First-principles data

SiO2 on 4H-SiC(1-100), Si atom (bonded to 4 O at 1.61 to 1.66 Å; 3.1 Å from the defect's centre; 2.0 Å into the amorphous SiO2 from the interface) at a Si dangling bond (backed by three C) (charge -1; 0.2 Å into the 4H-SiC from the interface) in a stack by HSE06 ΔSCF (remark: atoms' shifts narrowly missed their lab check; one small model of the interface; the frozen core made Si's shifts 12% too large in test molecules; includes this model's interface dipole) => Si 2p core-level shift relative to the mean binding energy inside defect-free 4H-SiC 1.18 eV
reaction Zr(CH3O)(MeCp)2* → Zr(CH3O)(MeCp)* + (MeCp)* on Al-terminated D023-ZrAl3(110) by r2SCAN+rVV10//rev-vdW-DF2 (remark: the same calculation in rev-vdW-DF2 missed its lab check; the barrier may be far too high, as the path may not begin at the reactant's lowest pose; no saddle was found on the path) => barrier along the proposed path, relative to the adsorbed reactant 0.57 eV
amorphous In-Ga-Zn-O (In:Ga:Zn = 2:1:3), Ga atom (bonded to 4 O; 3.18 Å from the defect) at an O vacancy (charge +2; the missing O was bonded to 1 Ga and 3 Zn; nearest metals Zn at 2.2 Å, Ga at 2.2 Å, Zn at 2.2 Å, Zn at 2.6 Å and Ga at 3.2 Å) by LAK on r2SCAN geometries (remark: such values missed their lab check; a learned potential made the glass; includes a lasting rearrangement of the glass) => C_Q (e²qQ/h) of ⁷¹Ga 21.0 MHz
amorphous HfO₂ with a surface OH density of 6.7 nm⁻², C atom (in C2H5Zn; bonded to 3 H and C) of the adsorbed product of the step O-H* + ZnEt2 → O-ZnEt* + C2H6, at a coverage of 0.84/nm² by PBEsol ΔSCF on r2SCAN+rVV10 geometries (remark: not checked against measurements; one small patch, and a learned potential made the glass; the product may have lower forms) => core-level C 1s binding-energy shift relative to C bonded to 3 H and C in gaseous ZnEt2 -1.42 eV
CH₂CHCH₂* → CH₂CHCH* + H* step on RhSi(011) with Si termination, MnP prototype, axes b < a < c, and 6.3 Cl per nm² preadsorbed, 1.58 nm² of surface per periodic cell by RPBE//rev-vdW-DF2 (remark: the barrier may be too low, as DFT didn't follow the whole path) => activation energy (Ea) relative to the adsorbed reactant state 1.19 eV, reverse barrier height, Eb,rev, from products at infinite separation on the surface 1.17 eV, ETS(covered) − ETS(clean), both relative to the gas phase 1.56 eV
nitrogen dangling bond with two Si neighbours and one Ga neighbour plus an added H atom, near the interface of Si₃N₄ grown on the polar faces of Al₀.₂₅Ga₀.₇₅N, 1.3 Å deep in a-Si₃N₄ beyond interface no. 1 (metal-polar Al₀.₂₅Ga₀.₇₅N(0001)) by r²SCAN (remark: one site in one model; a lower structure may be missing; not checked against measurements) => final-minus-initial energy of the passivation reaction, exchanging atoms with molecular H₂, at EF = Ev + Eg/2 of Al₀.₂₅Ga₀.₇₅N -1.39 eV
Y,Mo-codoped polar orthorhombic Hf₀.₅Zr₀.₅O₂ (Pca2₁) with 12.5% Y and 6.25% Mo on the cation sites, stress-free, single Hf₁₃Zr₁₃Y₄Mo₂O₆₄ special quasirandom structure, collective polarization reversal through the Pbcm intermediate with oxygen crossing the cation planes by LDA (remark: not checked against measurements) => ferroelectric switching barrier 163.0 meV per formula unit, energy difference between the reversed and initial states at fixed dopant positions 3.5 meV per formula unit, c-axis spontaneous polarization, half the polarization change on switching 70.2 μC/cm2
amorphous In-Zn-O with In:Zn = 1:2, O atom (bonded to 2 In and 2 Zn; 3.29 Å from the defect) at an O vacancy holding one H (charge +1; as H on metal; the missing O was bonded to 2 In and 2 Zn; nearest metals Zn at 1.9 Å, In at 2.1 Å, In at 2.2 Å, Zn at 2.7 Å and Zn at 3.4 Å) by LAK on r2SCAN geometries (remark: such values missed their lab check; a learned potential made the glass; includes a lasting rearrangement of the glass) => ¹⁷O quadrupole coupling C_Q (eQV_zz/h) 2.20 MHz
MgZn₇Se₈ in F4̄3m, Y substituting for Mg (YMg), ordered alloy, under the most favorable growth conditions for the defect, Δμ_Y = -2.95 eV and Δμ_Mg = -1.24 eV relative to the elemental phases by r2SCAN with HSE06 band edges + a hydrogenic model with r2SCAN's band mass (remark: not checked against measurements) => E_form at the VBM (q = 0) 2.17 eV
bare C54-TiSi2(001), C atom (bonded to 3 H and N) of intact adsorbed MeNH2, coverage 0.64 per nm² by PBEsol ΔSCF on r2SCAN+rVV10 geometries (remark: not checked against measurements; the thin slab distorts; the surface is metastable, as it has a lower form) => core-level C 1s binding-energy shift (relative to C bonded to 3 H and N in gaseous MeNH2, after adding the adsorbate-free surface's work function) -1.23 eV
cubic GaP, As substituting for Ga (AsGa), charge +2, atom: As with 4 P at 2.35 Å, part of the defect by HSE06 ΔSCF on r2SCAN geometries (remark: such values missed their lab check; metastable, as the same atoms form a lower defect; one k-point can split like atoms by about 0.3 eV) => ΔEB(As 3d) relative to As_Ga (q = 0) 2.01 eV
W in Pm3̄n, vacancy-assisted Au migration, replacing tungsten, with a tungsten-site vacancy as its partner by r²SCAN (remark: this method missed its lab check on differences between solutes) => activation energy for diffusion including vacancy formation, thermal equilibrium vacancies 6.73 eV, activation energy of diffusion at a fixed vacancy concentration 2.97 eV
NiSi in Pnma, interstitial-substitutional H-O pair, with O replacing Ni and displaced from the ideal lattice site,, MnP structure type, 96 lattice sites, pair separation 2.32 Å, no common host nearest neighbours, H with 2 Ni and 1 Si nearest neighbours, O with 3 Si nearest neighbours by PBEsol on rescaled r2SCAN geometries (remark: not checked against measurements; may include binding to the vacancy beside O) => E_bind (> 0 attractive, < 0 repulsive) 0.297 eV
hydroxylated α-cristobalite SiO₂(101) (single silanols, 4.9 OH/nm²), band of the antisymmetric Ru-C stretch of C bonded to O and Ru (one mode per cell) at the reacting site before the step O-Ru(C5H5)(CO)2* + H2O → O-Ru(OH)(CO)2* + CpH (earlier: RuCpEt(CO)2 binds at O-H and loses Et as C2H6), cell covering 1.6 square nanometres by rev-vdW-DF2 => average length of the stretching bonds 1.870 Å
monoclinic ZrO₂(1̄11) hydroxylated to 4.5 bridged OH groups/nm², surface Zr atom (bonded to 6 O, and to F of the adsorbate; 1.6 Å below the adsorbate-free surface's top heavy atom) beside intact adsorbed octafluorocyclobutane, at a coverage of 0.75/nm² by r2SCAN ΔSCF on r2SCAN+rVV10 geometries (remark: its lab check passed, but had no case like this; less sure for a transition metal in a compound) => Zr 3d5/2 BE shift from the substrate signal -0.23 eV, ΔBE_initial(Zr 3d5/2) vs. substrate peak -0.33 eV, Zr 3d5/2 final-state shift vs. the substrate line 0.10 eV
alpha-GeSe in Pnma, Pt on Ge's site, in the growth that favours it most, with chemical potentials relative to the elements of -1.43 eV for Pt and 0 eV for Ge by r2SCAN+rVV10 with HSE06 band edges (remark: not checked against measurements) => E_form at the VBM (q = 0) 2.26 eV, E_form at the VBM (q = -1) 3.26 eV, E_form at the VBM (q = -2) 3.80 eV, E_form at the VBM (q = -3) 5.08 eV, ΔHf (EF = E_VBM + Eg/2) 2.26 eV
As diffusion along the Σ11 (113)[11̄0] symmetric tilt grain boundary in fcc Ir by RPBE (remark: the same calculation in r2SCAN missed its lab check) => activation energy for diffusion along [11̄0] (including any defect formation energy) 2.37 eV
Si(110) surface with all other sites capped by H, band of the Si-H stretch of SiH bonded to Ge and two Si (one mode per cell) beside the reacting site before the step SiH2Cl2(g) → SiHCl2* + H* (at two bonded surface atoms (bare Ge and bare Ge)), cell covering 1.3 square nanometres by r2SCAN+rVV10 (remark: not checked against measurements) => per-cell infrared absorption intensity for light polarized normal to the surface 7.6 km/mol
Ga₇AlAs₈ in F4̄3m, P substituting for Ga (PGa), ordered alloy, Wyckoff position 4a, coordinated by 4 As at an average distance of 2.46 Å by HSE06 => spectral width of the emission at T = 300 K (e⁻ capture, initial q = +2) 0.23 eV
clean GaN(101̄0) slab, F atom (in F3S; bonded to S; F-S 1.56 Å; one of 2 alike) of reacted SF6 (split into F3S (on N), F (on N) and 2 × F (on Ga)), at a coverage of 1.01/nm² by PBEsol ΔSCF on r2SCAN+rVV10 geometries (remark: not checked against measurements; other products may be lower; less sure, as electrons probably drifted into a level that the hole pulls down) => F 1s XPS chemical shift referenced to the F atom bonded to S in the free SF₆ molecule -2.71 eV
ZrC in Fm-3m, W migration by the interstitial mechanism by r²SCAN => Bader charge on W at the saddle point 0.90 e, μ(W) at the transition state 0 μB, V_rel (saddle point) 27.9 Å^3, shortest W-C interatomic distance at the saddle point 1.97 Å, shortest W-Zr interatomic distance at the saddle point 2.30 Å
TiN(111)/orthorhombic Hf₀.₅Zr₀.₅O₂/TiN(111) stack with 5.6 additional O atoms per nm², Ti atom (bonded to 3 N at 2.05 to 2.09 Å and 3 O at 2.13 to 2.18 Å; bonded to the added O; in the electrode's outer plane that the polarization points towards) at interstitial O (1.2 Å outside the electrode's outer plane that the polarization points towards) in a stack by r2SCAN ΔSCF (remark: atoms' shifts narrowly missed their lab check; one small model of the interface; the oxide has a head-to-head domain wall; includes a wider rearrangement of the stack; atoms move off their sites) => Ti 2p CLS vs. the same atom with the defect absent 0.01 eV
Hf(OiPr)4 adsorbed on Si0.5Ge0.5(100)-(2×1), with one H on each dimer atom, coverage 0.41 per nm², reacted: its Hf on 1 Ge, 1 of its O on 1 Si, inserted into a surface bond, and in the surface 1 Ge-Si bond opened by r2SCAN+rVV10 (remark: not checked against measurements; one random arrangement of the alloy; counts from the monomer, though the vapour can be largely dimers; other products may be lower) => energy change on reactive adsorption of the gas-phase molecule (negative if exothermic) -0.89 eV
interstitial C at the coincidence interface of B20 CoSi(001) with O-terminated α-quartz SiO2(0001), one solute atom per 1.54 nm², matched at 8:7 surface cells, rotated by 0°, SiO2 strained by 2.9% and 1.8% by r²SCAN (remark: this method missed its lab check; an idealized interface, with no sites tried inside the SiO2; the partner has distorted; r2SCAN probably overstates its magnetism; may not be fully relaxed; the host has moments that may be an artifact; the interface was relaxed in a higher electronic state; the fracture surfaces are metastable; the conductor would break within itself first; the bare oxygen-rich face may have a lower form) => free-surface minus interface segregation energy per solute atom (Rice-Wang, negative = embrittling), with the solute on the CoSi fracture surface -0.08 eV, change in Griffith work of interfacial separation due to the solute, per unit area, solute on the CoSi free surface after cleavage -0.01 J/m²